Simulation summary

transition-state theory on optB88-vdW//r²SCAN+rVV10 predicts that the reaction SiMe3(NMe2) → SiC4H12N* + CH3* (SiMe3(NMe2) = (dimethylamino)trimethylsilane) on bare Mo(110) (1.12 nm² cell, gas at 10 Pa) (remark: r2SCAN+rVV10 missed its lab check on sticking probabilities; with estimated vibrations) has a log10 of the rate constant of the reaction from the adsorbed state in s⁻¹ (250 °C) of 5.4.
transition-state theory on ωB97M-V//r²SCAN+rVV10 gives the reaction aniline → C6H6N(CH3)* + H* (in which the surface's O-C bond parts, with what it took from the surface in brackets) on α-cristobalite SiO2(101) with a surface OCH3 density of 4.9 nm⁻² (lateral cell area 1.63 nm², under 10 Pa of gas) (remark: r2SCAN+rVV10 missed its lab check on sticking probabilities; with estimated vibrations) a log10 of the rate constant of the reaction from the adsorbed state in s⁻¹ (250 °C) of -19.2.